First-principles data

## trigonal B₁₈K₅RbSi₆ (P3̄m1, No. 164)
r2SCAN results
heat of formation: -0.08 eV atom⁻¹

## triclinic Sr₅CoP₄ (strontium cobalt phosphide) (P1̄, No. 2)
r2SCAN results
cell volume per atom: 27.7 Å^3/atom

## orthorhombic CoNiAs (cobalt nickel arsenide) (Cmcm, No. 63)
r2SCAN results
highest magnetic moment on any atom: 1.52 Bohr magnetons
net magnetization: 0.00 T
unsigned degree of spin polarisation at E_F: 0.00 %
min(E_non-FM) − E_FM: -30.5 meV per magnetic atom

## triclinic Ca₃SnO₄ (calcium tin oxide) (P1̄, No. 2)
r2SCAN results
ρ: 4.14 g/cc
decomposition energy (negative if stable): 99 meV per atom
cohesive energy E_c: 5.31 eV atom⁻¹

## trigonal CaI₄Li₄Se (P3m1, No. 156)
r2SCAN results
cell volume per atom: 31.3 Å^3/atom

## GaMo3O6 (R-3m)
r2SCAN results
cell volume per atom: 12.9 Å^3/atom

## MgV2Se3 (P-6m2)
r2SCAN+DMFT at 600 K results
fraction of states at the poorer edge of the gap from a single magnetic species in dynamical mean-field theory: 88 %

## Ni3GaSi2 (P6/mmm)
r2SCAN results
rigidity modulus: 92 GPa
Young's modulus E: 234 GPa